Formula  System  Method  Remark  Intrinsic Ec from the steepest slope of the path (forward) [MV/cm]  Intrinsic Ec from the steepest slope of the path (backward) [MV/cm]
polar orthorhombic (Pca21) HfO2 with Lu on 12.5% of the cation sites and Ta on 12.5% of the cation sites  stress-free, one quasi-random Hf24Lu4Ta4O64 cell, uniform polarization reversal with the polar and spacer layers swapping roles  r2SCAN meta-GGA  the same calculation in r2SCAN+rVV10 missed its lab check; another path to the same state is lower; real films switch at far lower fields  14.9  20.4
polar orthorhombic (Pca21) HfO2 with Ca on 3.12% of the cation sites and compensating vacancies on 1.56% of the O sites  (001) film at -1% biaxial strain, one quasi-random Hf31CaO63 cell, uniform polarization reversal with oxygen crossing the cation planes, through Pbcm  r2SCAN meta-GGA  the same calculation in r2SCAN+rVV10 missed its lab check; real films switch at far lower fields  21.3  20.6
Hf0.5Zr0.5O2 (polar orthorhombic Pca2₁) doped with Gd on 6.25% of the cation sublattice and charge-balanced by vacancies on 1.56% of O sites  (001) film at -3% biaxial strain, one quasi-random Hf15Zr15Gd2O63 cell, uniform polarization reversal through the tetragonal structure  r2SCAN meta-GGA  the same calculation in r2SCAN+rVV10 missed its lab check; real films switch at far lower fields  11.3  7.6
polar orthorhombic (Pca21) ZrO2 with Al on 6.25% of the cation sites, compensating vacancies on 1.56% of the O sites and uncompensated vacancies on 3.12% of the O sites  stress-free, one quasi-random Zr30Al2O61 cell, uniform polarization reversal with oxygen crossing the cation planes, through Pbcm  DFT (PBEsol)  the same calculation in r2SCAN+rVV10 missed its lab check; real films switch at far lower fields  17.1  12.4
Al:HfO2 (polar Pca2_1, 12.5% cation substitution, adjacent cation planes ⊥ a filled in sequence, compensating vacancies on 3.12% of O sites)  stress-free, Hf28Al4O62 cell, uniform polarization reversal through the tetragonal structure  r2SCAN meta-GGA  the same calculation in r2SCAN+rVV10 missed its lab check; the tetragonal structure is distorted; real films switch at far lower fields  18.5  38.8
Sn-doped polar orthorhombic (Pca2_1) ZrO2 with Sn on 3.12% of the cation sites and uncompensated vacancies on 3.12% of the O sites  stress-free, one quasi-random Zr31SnO62 cell, uniform polarization reversal with the polar and spacer layers swapping roles  r2SCAN meta-GGA  the same calculation in r2SCAN+rVV10 missed its lab check; real films switch at far lower fields  7.8  8.0
wurtzite GaN  (0001) film at 0% biaxial strain, uniform polarization reversal through the layered hexagonal structure  r2SCAN+rVV10  this method missed its lab check; real films switch at far lower fields  47.4  47.4
wurtzite GaN with 12.5% Zn and 12.5% Si on the cation sublattice  stress-free, one quasi-random Ga36Zn6Si6N48 cell, uniform polarization reversal through the layered hexagonal structure  DFT-LDA  the same calculation in r2SCAN+rVV10 missed its lab check; real films switch at far lower fields  42.1  42.4
wurtzite-structure Al0.75Sc0.25N with 16.7% of its cation sites occupied by Ga  (0001) film at +3% biaxial strain, one quasi-random Al28Sc12Ga8N48 cell, uniform polarization reversal through the layered hexagonal structure  DFT (PBEsol)  the same calculation in r2SCAN+rVV10 missed its lab check; real films switch at far lower fields  14.2  13.8
Ti-doped polar orthorhombic Hf0.5Zr0.5O2 (Pca2₁) with Ti on 6.25% of cation sites  (001) film at -3% biaxial strain, one quasi-random Hf15Zr15Ti2O64 cell, uniform polarization reversal with the polar and spacer layers swapping roles  r2SCAN meta-GGA  the same calculation in r2SCAN+rVV10 missed its lab check; real films switch at far lower fields  16.4  16.6
wurtzite-structure AlN with 8.33% of its cation sites occupied by Gd  stress-free, one quasi-random Al44Gd4N48 cell, uniform polarization reversal through the layered hexagonal structure  DFT (PBEsol)  the same calculation in r2SCAN+rVV10 missed its lab check; real films switch at far lower fields  25.6  25.6
polar orthorhombic (Pca2_1) HfO2, Gd on 6.25% of cation sites, Ce on 3.12% of cation sites, compensating O vacancies on 1.56% of O sites  stress-free, one quasi-random Hf29Gd2CeO63 cell, uniform polarization reversal through the tetragonal structure  DFT (PBEsol)  the same calculation in r2SCAN+rVV10 missed its lab check; real films switch at far lower fields  13.3  10.1
ZrO2 (polar orthorhombic Pca2₁) doped with Sr on 3.12% of the cation sublattice and charge-balanced by vacancies on 1.56% of O sites  (001) film at -2% biaxial strain, one quasi-random Zr31SrO63 cell, uniform polarization reversal with oxygen crossing the cation planes, through Pbcm  r2SCAN meta-GGA  the same calculation in r2SCAN+rVV10 missed its lab check; real films switch at far lower fields  15.9  17.4
polar o-phase of ZrO2 (Pca2₁)  (001) film at +1% biaxial strain, uniform polarization reversal through the tetragonal structure  r2SCAN+rVV10  this method missed its lab check; real films switch at far lower fields  10.5  10.5
wurtzite-structure AlN with 83.3% of its cation sites occupied by Ga  stress-free, one quasi-random Ga40Al8N48 cell, uniform polarization reversal through the layered hexagonal structure  r2SCAN meta-GGA  the same calculation in r2SCAN+rVV10 missed its lab check; real films switch at far lower fields  41.8  41.7
La,Ta-codoped polar orthorhombic ZrO2 (Pca2₁) with 12.5% La and 12.5% Ta on the cation sites  stress-free, one quasi-random Zr24La4Ta4O64 cell, uniform polarization reversal with the polar and spacer layers swapping roles  r2SCAN+rVV10  this method missed its lab check; the polar phase is strongly distorted; real films switch at far lower fields  3.8  6.0
Ge-doped polar orthorhombic ZrO2 (Pca2₁) with Ge on 6.25% of cation sites  (001) film at -2% biaxial strain, one quasi-random Zr30Ge2O64 cell, uniform polarization reversal with oxygen crossing the cation planes, through Pbcm  DFT-LDA  the same calculation in r2SCAN+rVV10 missed its lab check; real films switch at far lower fields  13.0  13.1
Ce-doped polar orthorhombic Hf0.5Zr0.5O2 (Pca2₁) with Ce on 6.25% of cation sites  (111) film at +1% biaxial strain, one quasi-random Hf15Zr15Ce2O64 cell, uniform polarization reversal with oxygen crossing the cation planes, through Pbcm  r2SCAN meta-GGA  the same calculation in r2SCAN+rVV10 missed its lab check; real films switch at far lower fields  16.1  16.4
ZrO2 (polar orthorhombic Pca2₁) doped with Ca on 3.12% of the cation sublattice and charge-balanced by vacancies on 1.56% of O sites  (001) film at +2% biaxial strain, one quasi-random Zr31CaO63 cell, uniform polarization reversal with oxygen crossing the cation planes, through Pbcm  DFT (PBEsol)  the same calculation in r2SCAN+rVV10 missed its lab check; real films switch at far lower fields  14.6  14.7
polar orthorhombic (Pca21) Hf0.75Zr0.25O2 with uncompensated vacancies on 1.56% of the O sites  stress-free, one quasi-random Hf24Zr8O63 cell, uniform polarization reversal through the tetragonal structure  r2SCAN meta-GGA  the same calculation in r2SCAN+rVV10 missed its lab check; real films switch at far lower fields  15.6  16.2
wurtzite-structure AlN with 41.7% of its cation sites occupied by Sc  (0001) film at -2% biaxial strain, one quasi-random Al28Sc20N48 cell, uniform polarization reversal through the layered hexagonal structure  DFT (PBEsol)  the same calculation in r2SCAN+rVV10 missed its lab check; real films switch at far lower fields  22.9  23.1
Hf0.5Zr0.5O2 (polar orthorhombic Pca2₁) doped with Sr on 3.12% of the cation sublattice and charge-balanced by vacancies on 1.56% of O sites  stress-free, one quasi-random Zr16Hf15SrO63 cell, uniform polarization reversal with the polar and spacer layers swapping roles  r2SCAN meta-GGA  the same calculation in r2SCAN+rVV10 missed its lab check; real films switch at far lower fields  10.9  10.1
polar orthorhombic (Pca21) ZrO2 with Y on 6.25% of the cation sites, Si on 3.12% of the cation sites and compensating vacancies on 1.56% of the O sites  stress-free, one quasi-random Zr29Y2SiO63 cell, uniform polarization reversal with oxygen crossing the cation planes, through Pbcm  r2SCAN meta-GGA  the same calculation in r2SCAN+rVV10 missed its lab check; real films switch at far lower fields  17.5  18.6
vacancy-compensated ZrO2:Y (space group Pca21, 6.25 at.% Y on a cation basis, 1.56% of O sites empty, dopants filling neighboring cation planes ⊥ c in turn)  stress-free, Zr30Y2O63 cell, uniform polarization reversal with the polar and spacer layers swapping roles  DFT-LDA  the same calculation in r2SCAN+rVV10 missed its lab check; real films switch at far lower fields  9.2  5.2
polar orthorhombic (Pca21) Hf0.5Zr0.5O2 with Ge on 6.25% of the cation sites  (111) film at +1% biaxial strain, one quasi-random Hf15Zr15Ge2O64 cell, uniform polarization reversal through the tetragonal structure  r2SCAN+rVV10  this method missed its lab check; the tetragonal structure is distorted; real films switch at far lower fields  8.5  8.4
wurtzite GaN with 33.3% Zn and 16.7% Nb on the cation sublattice  stress-free, one quasi-random Ga24Zn16Nb8N48 cell, uniform polarization reversal through the layered hexagonal structure  DFT (PBEsol)  the same calculation in r2SCAN+rVV10 missed its lab check; real films switch at far lower fields  16.5  20.2
Ti-doped polar orthorhombic HfO2 (Pca2₁) with Ti on 9.38% of cation sites  stress-free, one quasi-random Hf29Ti3O64 cell, uniform polarization reversal through the tetragonal structure  r2SCAN meta-GGA  the same calculation in r2SCAN+rVV10 missed its lab check; the tetragonal structure is distorted; real films switch at far lower fields  9.9  17.1
HfO2 (polar orthorhombic Pca2₁) doped with Sc on 6.25% of the cation sublattice and charge-balanced by vacancies on 1.56% of O sites  (001) film at -3% biaxial strain, one quasi-random Hf30Sc2O63 cell, uniform polarization reversal through the tetragonal structure  r2SCAN meta-GGA  the same calculation in r2SCAN+rVV10 missed its lab check; real films switch at far lower fields  16.7  16.0
La,Ta-codoped polar orthorhombic Hf0.5Zr0.5O2 (Pca2₁) with 3.12% La and 3.12% Ta on the cation sites  stress-free, one quasi-random Hf15Zr15LaTaO64 cell, uniform polarization reversal through the tetragonal structure  r2SCAN+rVV10  this method missed its lab check; real films switch at far lower fields  13.7  13.3
polar orthorhombic (Pca21) Hf0.5Zr0.5O2 with Al on 6.25% of the cation sites and compensating vacancies on 1.56% of the O sites  (001) film at -3% biaxial strain, one quasi-random Hf15Zr15Al2O63 cell, uniform polarization reversal with oxygen crossing the cation planes, through Pbcm  DFT (PBEsol)  the same calculation in r2SCAN+rVV10 missed its lab check; real films switch at far lower fields  15.3  11.8
La- and F-doped o-Hf0.5Zr0.5O2 (Pca2₁), La on 12.5% of cation sites and F on 6.25% of anion sites  stress-free, one quasi-random Hf14Zr14La4O60F4 cell, uniform polarization reversal with oxygen crossing the cation planes, through Pbcm  DFT (PBEsol)  the same calculation in r2SCAN+rVV10 missed its lab check; real films switch at far lower fields  16.1  14.8
polar orthorhombic (Pca2_1) HfO2, La on 6.25% of cation sites, Sc on 6.25% of cation sites, compensating O vacancies on 3.12% of O sites  stress-free, one quasi-random Hf28La2Sc2O62 cell, uniform polarization reversal through the tetragonal structure  r2SCAN meta-GGA  the same calculation in r2SCAN+rVV10 missed its lab check; the tetragonal structure is no minimum here, so the path may pass by others; real films switch at far lower fields  13.9  10.3